First-principles data

Crystal	Symmetry	System	Theory	Remark	Island energy difference ΔE (A-type minus B-type steps) [meV]	Energy difference between A-step and B-step islands (E<sub>A</sub> − E_B) per atomic spacing of perimeter [meV]
Ir	Fm-3m	triangular 10-atom Ir islands on the (111) surface, unreconstructed, one layer high on the crystal's own sites, 6×6 cell, one bounded by A steps (square microfacets) and one by B steps (triangular microfacets)	DFT-PBEsol	not checked against measurements; includes the corners and the periodic images	814	60.7